Within r2SCAN+rVV10 and r2SCAN, orthorhombic BaSrMgBi2 [#36] is found to have a second-order elastic constant C44 of 14.5 GPa, a second-order elastic constant C55 of 25.5 GPa and a second-order elastic constant C66 of 32.5 GPa.
Within r2SCAN with spin–orbit coupling, p-type conduction in tetragonal SrCu4Sn2 [#140] (remark: The undoped crystal's own electrons and holes change the coefficient by 10 μV/K or more up to 10²¹ per cm³ at 300 K, up to 10²¹ at 600 K and up to 10²¹ at 900 K, and the second set's often at heavier doping and lower temperature too. Those values, of which some even have their sign reversed, hang on the overlap, and on giving electrons and holes the same relaxation time. r2SCAN can close a real gap) is found to have a Seebeck coefficient S at T = 600 K and doping concentration 1e+18 cm⁻³ of -2 μV/K, a Seebeck coefficient S at T = 600 K and doping concentration 1e+19 cm⁻³ of -2 μV/K, a Seebeck coefficient S at T = 600 K and doping concentration 1e+20 cm⁻³ of -3 μV/K and a Seebeck coefficient S at T = 600 K and doping concentration 1e+21 cm⁻³ of -6 μV/K.
tetragonal AgCuAl2Te4 [#82] was studied in r2SCAN and r2SCAN+rVV10, where its static ε_r equals 9.8.
CrTiAsO6 [P-31c] (at 300 K) was studied in r2SCAN+U, where its κ_L,a equals 15 W/m-K, its κ_L along b equals 15 W/m-K and its lattice part of the thermal conductivity along c equals 14 W/m-K.